formula	space group	case	method	remark	result
hexagonal CrSn$_{2}$	P6$_{2}$22	-	r2SCAN	-	magnetic moment 1.30 Bohr magnetons per atom
monoclinic ScAgV$_{2}$O$_{7}$	C2	-2.4% [100] uniaxial strain	MN12-SX	-	calculated energy band gap 3.42 eV
tetragonal Mo$_{5}$Pt$_{4}$Mn	P4/mmm	-	PBEsol	-	compression modulus 297 GPa
W5Mo7	P2/m	-	r2SCAN	-	reflectivity R(λ = 589 nm) 58.98 %; index of refraction at 193 nm 1.177
orthorhombic W$_{2}$Ru$_{5}$Ir	Amm2	-	r²SCAN+rVV10	-	atomic volume 14.0 Å3/atom
tetragonal MnRu$_{2}$PdCo$_{2}$	P4mm	-	PBEsol	not the ground state	magnetic moment 0.73 Bohr magnetons per atom
VZrPt2S8	P3m1	at 1.5 GPa	MVS	-	electronic density of states near the Fermi level (within about 0.4 eV) 0.259 states/eV per atom; spin polarisation near the Fermi level 72.17 %; max. atomic spin moment m$_{s}$ 1.298 μB
stannite Cu2ZnGeS4	I-42m	-	HSE06	doubtful: it includes the strain energy of another functional's geometry	relative energy vs. I$\bar{4}$ ordering 4.192 meV atom⁻¹
monoclinic CrRu$_{2}$	C2/m	-	BLYP	-	calculated energy band gap 0.00 eV
In4BSb2As3	R3m	-	PET-OMAD-S (machine-learned potential)	-	elastic modulus C$_{44}$ 20.69 GPa; VRH Poisson's ratio 0.354; empirically predicted hardness H$_{V}$ 2.518 GPa; longitudinal sound speed in the polycrystalline material 3.628 km s⁻¹; polycrystalline shear wave velocity 1.723 km s⁻¹; elastic Debye temperature θ$_{D}$ 190.6 K
Sn3SiS4Se4	P2/m	+1.5% biaxial strain in the (100) plane	HSE06+D3	-	largest S–ligand distance in the first coordination shell 2.584 Å; ε$_{⊥}$ (normal to the (100) plane) -1.146 %
hexagonal WTiCrC$_{3}$	P$\bar{6}$m2	P$\bar{6}$m2 configuration, 14% heteroatomic pairs	PBEsol	-	electronic density of states near the Fermi level (within about 0.4 eV) 0.532 states/eV per atom; spin polarisation near the Fermi level 10.35 %; G$_{H}$ 171.4 GPa; Young's modulus E in the Hill approximation 436.4 GPa; max. atomic spin moment m$_{s}$ 0.261 μB; relative energy vs. P3m1 ordering -0.110 meV atom⁻¹
trigonal Al$_{4}$NP$_{2}$Sb	P3m1	constrained to the Ga$_{4}$NP$_{2}$Sb lattice	r2SCAN	-	average distance from each atom to its closest neighbor 2.239 Å; average first-shell bond length around the Al site 2.331 Å
Hf4SnS7Se3	P3m1	+1.6% uniaxial strain along [11-20]	r²SCAN+D3(BJ)	-	strain energy 2.344 meV atom⁻¹; longitudinal stress in uniaxial tension (+) or compression (−) 2.066 GPa
cubic CaZn$_{7}$O$_{12}$	Im$\bar{3}$	biaxially strained by +3% in the (001) plane	r2SCAN	-	electronic density of states near the Fermi level (within about 0.4 eV) 0.774 states/eV per atom; average in-plane stress (σ$_{xx}$ + σ$_{yy}$)/2 (tensile > 0) 5.251 GPa
trigonal Ta$_{3}$TiC$_{2}$Ge$_{2}$	P3m1	-	PET-OMat-S (machine-learned potential)	-	elastic modulus C$_{44}$ 149.9 GPa; VRH Poisson's ratio 0.265; longitudinal sound speed in the polycrystalline material 5.435 km s⁻¹; polycrystalline shear wave velocity 3.074 km s⁻¹; elastic Debye temperature θ$_{D}$ 422.0 K